Calculated properties

bixbyite yttrium(III) oxide, substitutional iron impurity at the yttrium site (Fe_Y), charge -1, spin 2, on the Y site with 6 O at a mean 2.28 Å, about Ci symmetry, nucleus: Fe with 6 O at 2.22 to 2.31 Å, part of the defect and with the most spin / HSE06 (remark: transition-metal guests' couplings missed their lab check; the orbital term is left out, and may be large) / isotropic component of the ⁵⁷Fe A tensor: -22.7 MHz / anisotropic ⁵⁷Fe hyperfine coupling constant b (A∥ = a + 2b): -5.41 MHz
hafnium orthosilicate (HfSiO4) [I41/amd, #141], substitutional iron impurity at the hafnium site (Fe_Hf), charge -2, spin 2, about D2d symmetry, nucleus: Fe with 8 O at 2.16 to 2.39 Å, part of the defect and with the most spin / HSE06 (remark: transition-metal guests' couplings missed their lab check; the orbital term is left out, and may be large) / isotropic component of the ⁵⁷Fe A tensor: -23.0 MHz / anisotropic ⁵⁷Fe hyperfine coupling constant b (A∥ = a + 2b): 5.81 MHz
beta-gallia [C2/m, #12], pair made of a substitutional iron impurity at the gallium site and a substitutional zirconium impurity at the gallium site (Fe_Ga–Zr_Ga), charge +1, spin 5/2, on the Ga site with 6 O at a mean 2.00 Å and the Ga site with 6 O at a mean 2.00 Å, about C1 symmetry, nucleus: Fe with 6 O at 1.92 to 2.18 Å, part of the defect and with the most spin / PBEsol on HSE06 geometries (remark: transition-metal guests' couplings missed their lab check; the orbital term is left out, and may be large) / isotropic component of the ⁵⁷Fe A tensor: -16.5 MHz / anisotropic ⁵⁷Fe hyperfine coupling constant b (A∥ = a + 2b): 0.17 MHz
w-aluminium nitride, substitutional iron impurity at the aluminum site (Fe_Al), charge +1, spin 2, about C3v symmetry, nucleus: Fe with 4 N at 1.89 to 1.91 Å, part of the defect and with the most spin / DD-PBE0 on HSE06 geometries (remark: transition-metal guests' couplings missed their lab check; the orbital term is left out, and may be large) / isotropic component of the ⁵⁷Fe A tensor: -13.1 MHz / anisotropic ⁵⁷Fe hyperfine coupling constant b (A∥ = a + 2b): -2.94 MHz
diamond (carbon), iron on a lattice site (Fe_C), charge -1, spin 1/2, about C3v symmetry, nucleus: Fe with 4 C at 1.75 Å, part of the defect and with the most spin / HSE06 (remark: transition-metal guests' couplings missed their lab check; the orbital term is left out, and may be large) / isotropic component of the ⁵⁷Fe A tensor: -0.40 MHz / anisotropic ⁵⁷Fe hyperfine coupling constant b (A∥ = a + 2b): 22.2 MHz